DFT results

Ba-doped polar orthorhombic ZrO2 (Pca2₁) with Ba on 3.12% of cation sites and charge-compensating vacancies on 1.56% of O sites, (001) thin film under -2% epitaxial strain, equal biaxial, one Zr31BaO63 SQS supercell, single-domain, Cartesian 1 along the longest lattice vector of the polar cell, 3 along +P with fluorite as the zero of polarization / r2SCAN+rVV10 (remark: not checked against measurements) / C11 419 GPa / C22 351 GPa / C33 374 GPa / C23 132 GPa / C13 128 GPa / C12 180 GPa
wurtzite GaN alloyed with Mg and Ge at 8.33% and 8.33% of the cation sites, respectively, zero stress, one Ga40Mg4Ge4N48 special quasirandom structure (SQS), single-domain / GGA-PBEsol (remark: not checked against measurements) / C11 326 GPa / C12 123 GPa / C13 91 GPa / C33 352 GPa / C44 87 GPa
Ce-substituted Pca2₁ Hf0.5Zr0.5O2, 12.5% of cation sites, zero stress, single Hf14Zr14Ce4O64 SQS, single domain, axis 1 ∥ long axis, axis 3 ∥ P (fluorite reference) / GGA-PBEsol (remark: not checked against measurements) / C11 350 GPa / C22 374 GPa / C33 367 GPa / C23 134 GPa / C13 121 GPa / C12 146 GPa
AlN (wurtzite), La content 8.33% of cation sites, (0001) film, biaxial strain ε = -2%, one Al44La4N48 quasirandom cell, no domain walls / r2SCAN meta-GGA (remark: not checked against measurements) / C11 364 GPa / C12 160 GPa / C13 112 GPa / C33 377 GPa / C44 91 GPa
wurtzite AlN alloyed with Ca and Hf at 16.7% and 16.7% of the cation sites, respectively, (0001) film, biaxial strain ε = 0%, one Al32Ca8Hf8N48 quasirandom cell, no domain walls / r2SCAN+rVV10 (remark: not checked against measurements) / C11 274 GPa / C12 132 GPa / C13 116 GPa / C33 224 GPa / C44 83 GPa
Gd-doped polar orthorhombic HfO2 (Pca2₁) with Gd on 6.25% of cation sites and charge-compensating vacancies on 1.56% of O sites, (001) thin film under -1% epitaxial strain, equal biaxial, one Hf30Gd2O63 SQS supercell, single-domain, Cartesian 1 along the longest lattice vector of the polar cell, 3 along +P with fluorite as the zero of polarization / r2SCAN meta-GGA (remark: not checked against measurements) / C11 404 GPa / C22 399 GPa / C33 406 GPa / C23 137 GPa / C13 125 GPa / C12 167 GPa
wurtzite AlN alloyed with La at 16.7% of cation sites, with La filling contiguous (0001) planes in turn, fully relaxed Al40La8N48 supercell, single-domain / DFT-LDA (remark: not checked against measurements) / C11 279 GPa / C12 124 GPa / C13 109 GPa / C33 277 GPa / C44 18 GPa
polar orthorhombic (Pca21) HfO2 with C on 6.25% of the cation sites, stress-free, one quasi-random Hf30C2O64 cell, single domain, axis 1 the long one and 3 along the polarization as counted from fluorite / r2SCAN+rVV10 (remark: not checked against measurements) / C11 369 GPa / C22 378 GPa / C33 391 GPa / C23 129 GPa / C13 117 GPa / C12 136 GPa
wurtzite GaN alloyed with Zn and Zr at 8.33% and 8.33% of the cation sites, respectively, (0001) film, biaxial strain ε = 0%, one Ga40Zn4Zr4N48 quasirandom cell, no domain walls / r2SCAN meta-GGA (remark: not checked against measurements) / C11 324 GPa / C12 134 GPa / C13 104 GPa / C33 331 GPa / C44 85 GPa
wurtzite GaN with Ca on 16.7% of the cation sites and Ta on 8.33% of the cation sites, stress-free, one quasi-random Ga36Ca8Ta4N48 cell, single domain / r2SCAN meta-GGA (remark: not checked against measurements) / C11 260 GPa / C12 119 GPa / C13 103 GPa / C33 250 GPa / C44 67 GPa
polar orthorhombic (Pca21) ZrO2 with uncompensated vacancies on 1.56% of the O sites, (001) film at -2% biaxial strain, Zr32O63 cell, single domain, axis 1 the long one and 3 along the polarization as counted from fluorite / r2SCAN+rVV10 (remark: not checked against measurements) / C11 440 GPa / C22 385 GPa / C33 388 GPa / C23 141 GPa / C13 136 GPa / C12 197 GPa
Al0.67Sc0.33N (wurtzite), Ga content 16.7% of cation sites, (0001) film, biaxial strain ε = -3%, one Al24Sc16Ga8N48 quasirandom cell, no domain walls / DFT-LDA (remark: not checked against measurements) / C11 326 GPa / C12 174 GPa / C13 145 GPa / C33 289 GPa / C44 71 GPa
wurtzite AlN with Zr on 6.25% of the cation sites and compensating vacancies on 2.08% of the cation sites, (0001) film at -2% biaxial strain, one quasi-random Al44Zr3N48 cell, single domain / DFT-LDA (remark: not checked against measurements) / C11 387 GPa / C12 172 GPa / C13 122 GPa / C33 342 GPa / C44 97 GPa
wurtzite GaN with Ca on 4.17% of the cation sites and Ta on 2.08% of the cation sites, stress-free, one quasi-random Ga45Ca2TaN48 cell, single domain / r2SCAN meta-GGA (remark: not checked against measurements) / C11 332 GPa / C12 129 GPa / C13 100 GPa / C33 352 GPa / C44 89 GPa
wurtzite ZnS, stress-free, single domain / GGA-PBEsol (remark: not checked against measurements) / C11 126 GPa / C12 59 GPa / C13 46 GPa / C33 150 GPa / C44 29 GPa
cation-deficient wurtzite GaN with 4.17% of cation sites vacant to compensate Ge on 12.5% of cation sites, zero stress, one Ga40Ge6N48 special quasirandom structure (SQS), single-domain / HSE06 hybrid DFT (remark: not checked against measurements) / C11 341 GPa / C12 122 GPa / C13 88 GPa / C33 369 GPa / C44 94 GPa